| crystal | space group | system | method | remark | result |
|---|---|---|---|---|---|
| h-BN | P63/mmc | vacancy of B next to interstitial H, at the measured lattice, charge -1, spin 1/2, about C2v symmetry | DD-PBE0 on HSE06 geometries | - | total spin population on the B atoms 0.02 electrons; total spin population on the H atoms 0.02 electrons; total spin population on the N atoms 0.96 electrons |
| β-silicon nitride | - | B(Si)–C(Si) complex, +1 charge state, spin-1, near-Cs symmetry | HSE06 | - | total spin population on the B atoms -0.02 electrons; total spin population on the C atoms 0.00 electrons; total spin population on the N atoms 2.00 electrons; total spin population on the Si atoms 0.02 electrons |
| 4H-silicon carbide | P6_3mc, hexagonal | B(C)–B(Si) complex, 4H polytype, Si(h) and C(k) sites, q = -1, S = 1/2, symmetry ~Cs | PBEsol on HSE06 geometries | - | total spin population on the B atoms 0.50 electrons; total spin population on the C atoms 0.36 electrons; total spin population on the Si atoms 0.14 electrons |
| monoclinic HfO2 | P21/c | interstitial B, charge -2, spin 1/2, about C1 symmetry | DD-PBE0 on HSE06 geometries | this charge is never the stable one | total spin population on the B atoms 0.44 electrons; total spin population on the Hf atoms 0.26 electrons; total spin population on the O atoms 0.30 electrons |